Within DFT-LDA, Hf-doped layered hexagonal Al0.75Sc0.25N with charge-compensating cation vacancies (Hf on 6.25%, vacancies on 2.08% of cation sites), layers held flat (Al32Sc12Hf3N48 SQS supercell, one configuration, coherent with wurtzite (0001) at 0% biaxial strain) (remark: not checked against measurements) is found to have a lattice constant a of 3.258 Å and a unit-cell parameter c of 4.420 Å. Within r2SCAN meta-GGA, an O atom (bonded to 2 In and 2 Zn; 2.41 Å from the defect) at an O vacancy (charge +2; the missing O was bonded to 2 In and 1 Zn; nearest metals Zn at 2.1 Å, In at 2.4 Å, In at 2.8 Å, Zn at 3.1 Å and Zn at 3.1 Å) in non-crystalline In–Ga–Zn oxide with [In]:[Ga]:[Zn] = 2:1:3 (remark: such values missed their lab check; a learned potential made the glass; includes a lasting rearrangement of the glass) is found to have a NQCC C_Q for ¹⁷O of 1.79 MHz and an electric field gradient asymmetry parameter of 0.60. Within HISS, an In dangling bond (backed by two As and one O) near the interface of Al2O3 on In-terminated InAs(001) (0.7 Å into the InAs from interface 2, the lower cation-terminated (001) face of InAs against Al2O3, total charge +1, reaction: In-H + H on an anion → bare In + H2) (remark: one path at one site in one model; not checked against measurements) is found to have an activation barrier in the forward direction of 0.85 eV, a barrier height for the reverse reaction of 0.11 eV and a ΔE_rxn of 0.74 eV. Within r2SCAN+rVV10, the band of the scissor of SiH2 bonded to Si (mixed with the scissor of SiH2 bonded to two Si; one mode per cell) at the reacting site after the step Si2H6(g) → Si2H5* + H* (at the two atoms of one dimer (bare Si and bare Si)) on clean Si0.75Ge0.25(001)-2×1 slab (cell covering 2.4 square nanometres) (remark: not checked against measurements; the product may have lower forms) is found to have an infrared intensity per cell for polarization perpendicular to the surface of 1.2 km/mol.